Calculated properties

Task: estimate the PET-MAD (a learned potential) result for oxygen on a monolayer of Re on Cu on Re(0001).
Answer: adsorption energy of atomic oxygen at 1/4 monolayer coverage -5.14 eV, differential O chemisorption energy (1/4 → 1/2 ML) -4.60 eV, differential O adsorption energy from 1/2 to 1 ML -4.20 eV and vertical vibrational frequency of oxygen at a coverage of 1/4 monolayer 522 cm⁻¹

Q: What does the mean of r²SCAN and BEEF-vdW give for oxygen on Co(0001)?
A: The adsorption energy of atomic oxygen at 1/4 monolayer coverage is -2.59 eV, the differential O chemisorption energy (1/4 → 1/2 ML) is -1.70 eV, the differential O adsorption energy from 1/2 to 1 ML is -0.84 eV, the work function change at 1/4 ML is 0.69 eV, the vertical vibrational frequency of oxygen at a coverage of 1/4 monolayer is 503 cm⁻¹ and the energy to exchange the top two layers with adsorbed oxygen is 0.00 eV per atom.

Q: What does the mean of r²SCAN and BEEF-vdW give for O adsorbed on monolayer Al on Os/Pd(111)?
A: The adsorption energy of atomic oxygen at 1/4 monolayer coverage is -4.78 eV, the differential O chemisorption energy (1/4 → 1/2 ML) is -4.78 eV, the differential O adsorption energy from 1/2 to 1 ML is -5.20 eV, the work function change at 1/4 ML is 0.27 eV, the vertical vibrational frequency of oxygen at a coverage of 1/4 monolayer is 466 cm⁻¹ and the energy to exchange the top two layers with adsorbed oxygen is 0.42 eV per atom.

Task: estimate the r²SCAN (VASP, four layers) result for a +4%-strained iridium (111) surface with adsorbed O atoms.
Answer: adsorption energy of atomic oxygen at 1/4 monolayer coverage -2.15 eV, differential O chemisorption energy (1/4 → 1/2 ML) -1.54 eV and differential O adsorption energy from 1/2 to 1 ML -1.03 eV

Task: estimate the RPA (VASP) result for a +9%-strained copper (111) surface with adsorbed O atoms.
Answer: adsorption energy of atomic oxygen at 1/4 monolayer coverage -1.82 eV and differential O chemisorption energy (1/4 → 1/2 ML) -0.83 eV

Task: estimate the HSE06 (VASP, free layers: 2, layers: 4) result for a -4%-strained silver (111) surface with adsorbed O atoms.
Answer: adsorption energy of atomic oxygen at 1/4 monolayer coverage 0.12 eV and work function change at 1/4 ML 1.62 eV

Q: What does r²SCAN (VASP, free layers: 2, layers: 4) give for O_ads on Os(0001) covered with one monolayer of Re (strain = +3%)?
A: The adsorption energy of atomic oxygen at 1/4 monolayer coverage is -3.84 eV and the work function change at 1/4 ML is -0.08 eV.

Q: What does r²SCAN (VASP, four layers) give for a +2%-strained aluminum (111) surface with adsorbed O atoms?
A: The adsorption energy of atomic oxygen at 1/4 monolayer coverage is -4.65 eV and the work function change at 1/4 ML is -0.17 eV.

Task: estimate the HSE06 (our DFT code, free layers: 2, k points: 12, layers: 4) result for the monolayer Mo/Re(0001) surface with adsorbed oxygen.
Answer: adsorption energy of atomic oxygen at 1/4 monolayer coverage -4.59 eV and work function change at 1/4 ML -0.23 eV

Task: estimate the the mean of r²SCAN and BEEF-vdW result for O adsorbed on monolayer Rh on Os/Re(0001).
Answer: adsorption energy of atomic oxygen at 1/4 monolayer coverage -1.97 eV, work function change at 1/4 ML 0.59 eV and energy to exchange the top two layers with adsorbed oxygen 0.043 eV per atom

Task: estimate the r²SCAN (our DFT code, free layers: 2, k points: 12, layers: 4) result for the +3%-strained Co/Ni/Cu(111) surface (one Co layer) with adsorbed oxygen.
Answer: adsorption energy of atomic oxygen at 1/4 monolayer coverage -3.15 eV

Task: estimate the HSE06 (VASP, free layers: 2, k points: 12, layers: 4) result for chemisorbed oxygen on V(110).
Answer: adsorption energy of atomic oxygen at 1/4 monolayer coverage -5.45 eV and work function change at 1/4 ML -0.41 eV

Task: estimate the the mean of r²SCAN and BEEF-vdW result for the O/Al(1 ML)/Mg/Al(111) system (remark: a layer is far from its own lattice).
Answer: adsorption energy of atomic oxygen at 1/4 monolayer coverage -4.35 eV and energy to exchange the top two layers with adsorbed oxygen 0.049 eV per atom

Task: estimate the PET-MAD (a learned potential) result for O_ads on Pt(111) covered with one monolayer of Tc (strain = +4%).
Answer: adsorption energy of atomic oxygen at 1/4 monolayer coverage -5.20 eV, differential O chemisorption energy (1/4 → 1/2 ML) -4.53 eV, differential O adsorption energy from 1/2 to 1 ML -3.39 eV and vertical vibrational frequency of oxygen at a coverage of 1/4 monolayer 402 cm⁻¹

Task: estimate the BEEF-vdW (VASP, free layers: 3, k points: 12, layers: 6) result for a +6%-strained molybdenum (110) surface with adsorbed O atoms.
Answer: adsorption energy of atomic oxygen at 1/4 monolayer coverage -4.02 eV and vertical vibrational frequency of oxygen at a coverage of 1/4 monolayer 414 cm⁻¹

Q: What does the mean of r²SCAN and BEEF-vdW give for O* on -1.3%-strained Fe_ML/Co/Fe(110)?
A: The adsorption energy of atomic oxygen at 1/4 monolayer coverage is -3.27 eV and the energy to exchange the top two layers with adsorbed oxygen is 0.26 eV per atom.